Computed values

Crystal	Case	Functional	Remark	Isotropic ²⁷Al hyperfine coupling a [MHz]	Axial ²⁷Al hyperfine coupling b (A∥ = a + 2b) [MHz]
sapphire (alumina)	nearest-neighbor Ga_{Al}–H_{i} pair, charge 0, spin 1/2, about C3 symmetry, nucleus: Al with 6 O at 1.85 to 1.98 Å, 3.67 Å from the atom with the most spin, mean of 3 alike, the higher in isotropic coupling's size of 2 such	hybrid DFT (HSE06)	this charge is never the stable one; the isotropic part lacks core polarization	4.88	0.66
wurtzite aluminum nitride	nearest-neighbor Si_{Al}–Va_{N} pair, charge +1, spin 1/2, about Cs symmetry, nucleus: Al with 3 N at 1.87 to 1.89 Å, 3.2 Å from the atom with the most spin	DD-PBE0 on HSE06 geometries	the isotropic part lacks core polarization	62.8	7.52